TeSe7O18 (space group R3, rhombohedral) | DFT-r2SCAN (remark: doubtful: it includes the strain energy of another functional's geometry) | ΔE_mix vs. R-3 Te4O9 and R-3 Se4O9: -43.76 meV per atom
Te3Se5O18 (space group R3) | DFT-r2SCAN (remark: doubtful: it includes the strain energy of another functional's geometry) | ΔE_mix vs. R-3 Te4O9 and R-3 Se4O9: 50.33 meV per atom